{"formula": "InGaZnO₄ in a low-density amorphous state at 5.53 g/cm³", "case": "O vacancy (charge +1; the missing O was bonded to 2 In and 1 Ga; nearest metals In at 2.0 Å, Ga at 2.0 Å, In at 2.7 Å, Ga at 2.9 Å and Zn at 3.3 Å)", "xc": "LAK on r2SCAN geometries", "remark": "not checked against measurements; a learned potential made the glass; this form is never the stable one in HSE06", "second-moment width √M2 of the full In, Ga and H ESR hyperfine envelope [mT]": 147.7, "standard deviation of the full EPR spectrum due to In, Ga and H hyperfine splittings excluding the largest-contributing nucleus [mT]": 36.9, "spin-density participation ratio normalised to a cell of about 170 atoms": 0.052}
{"formula": "am-Ga₂O₃", "case": "O vacancy (charge +1; the missing O was bonded to 3 Ga; nearest metals Ga at 1.8 Å, Ga at 1.8 Å, Ga at 1.9 Å, Ga at 3.4 Å and Ga at 3.5 Å)", "xc": "LAK on r2SCAN geometries", "remark": "not checked against measurements; a learned potential made the glass; this form is never the stable one in HSE06", "second-moment width √M2 of the full In, Ga and H ESR hyperfine envelope [mT]": 103.9, "standard deviation of the full EPR spectrum due to In, Ga and H hyperfine splittings excluding the largest-contributing nucleus [mT]": 2.4, "spin-density participation ratio normalised to a cell of about 180 atoms": 0.030}